First-principles data

Sc4InAl (space group P-6m2)
functional: DFT-PBEsol
density of states N(E) averaged over approximately EF ± 0.2 eV: 1.364 states/eV per atom
polycrystalline shear modulus in the Voigt-Reuss-Hill approximation: 44.75 GPa
Young's modulus (Voigt–Reuss–Hill average): 111.6 GPa
stiffness matrix element C11: 137.6 GPa
stiffness matrix element C12: 64.28 GPa
stiffness matrix element C13: 30.30 GPa

Rb2K2Sr3CaP4 (space group Fmm2, orthorhombic)
functional: DD-r2SCANH
calculated Eg: 2.39 eV

Y3Cu2 (space group Cmmm, orthorhombic)
functional: DFT-PBEsol
wavenumber of the lowest-lying optical phonon at the Brillouin zone centre (negative if imaginary): 86.04 cm⁻¹

LiTlO2 (space group P3m1, trigonal)
functional: DFT-PBEsol
heat of formation: -1.21 eV per atom

YZrZn2 (space group Amm2, orthorhombic)
functional: HISS
volume per atom: 21.2 Å^3/atom

BeZnGe2N4 (space group I-4, tetragonal)
functional: M06-SX
calculated minimum direct band gap: 4.338 eV

CaGa2S3Se (space group P1, triclinic)
functional: DFT-r2SCAN
calculated minimum direct band gap: 3.411 eV

NbTa2C2 (space group R-3m)
functional: DFT (LDA)
density of states N(E) averaged over approximately EF ± 0.2 eV: 0.321 states/eV per atom

ordered Cs1.5Rb0.5Te (space group P-4m2, tetragonal)
functional: r2SCAN+D3(BJ)
remark: without LO-TO splitting
highest Γ-point phonon frequency: 83 cm⁻¹

Cu3VO3Te (space group R3m)
functional: PET-OMAD-S (machine-learned potential)
wavenumber of the lowest-lying optical phonon at the Brillouin zone centre (negative if imaginary): -29.93 cm⁻¹

ordered Cd0.6Mg0.4Se (space group R3m, rhombohedral), [1-100]–[11-20] shear strain: +3.6%
functional: DFT-PBEsol
strain energy Es: 1.960 meV per atom
shear stress: 0.638 GPa

In4PAsSb2 (space group Pmm2, orthorhombic)
functional: optPBE-vdW
wavenumber of the lowest-lying optical phonon at the Brillouin zone centre (negative if imaginary): 33.54 cm⁻¹